In experiments on NiTiO3 (R-3), the ordered moment is 2.2 μB (trigonal, for Ni, 4.2 K). ilmenite NiTiO3 was studied in GGA-PBEsol, where its maximum local spin moment equals 1.450 μ_B.
LiYTi2O6 (space group R3) was studied in GGA-PBEsol (remark: doubtful), where its average electron effective mass equals 2.48 m_e.
Within MACE-MPA-0+D3(BJ) (machine-learned potential), Ba2Sc3GaO8 (space group P3, no. 143) is found to have a mean atomic volume of 17.9 Å³ per atom.
Within GW (G0W0 from HSE06), C2H6N10O2 (space group P-1, no. 2) is found to have a calculated band gap of 6.42 eV.
Tl2NaSmCl6 (space group Fm-3m, no. 225) was studied in GGA-PBEsol (remark: without LO-TO splitting), where its highest Γ-point phonon frequency equals 290 cm⁻¹.
Within M06-SX, Cs2Cu2Cd2Se3S (space group Cm, no. 8) is found to have a calculated band gap of 3.04 eV.
Within HSE, LiNb13O33 (space group C2/m) is found to have an a-axis lattice constant of 22.39 Å, a cell length b of 3.796 Å, a unit-cell edge length c of 15.41 Å, a D_calc of 4.424 g/cm3, an average nearest-neighbor distance ⟨dNN⟩ of 1.866 Å and a lattice angle β of the conventional cell of 91.80 °.
Within HSE, ZrCoNiZn (space group F222, no. 22) (+3% biaxial strain in the (110) plane) is found to have a DOS within ~0.2 eV of EF of 0.313 states/eV per atom and a mean Fermi velocity ⟨vF⟩ of 5.908 10⁵ m/s.
BeTl2GeTe4 (space group I-42m) (I-42m order with 100% unlike pairs) was studied in LDA, where its calculated band gap equals 0.36 eV.
A15 Nb3Au was studied in PET-OMat-S (machine-learned potential), where its ΔEf equals -0.10 eV/atom.
BaYLiTe3 (space group P21/m, no. 11) was studied in evGW0@r²SCAN, where its calculated band gap equals 1.97 eV.
Cd2HgS2Se (space group Imm2, no. 44) was studied in GLLB-SC, where its average electron effective mass equals 0.09 m_e.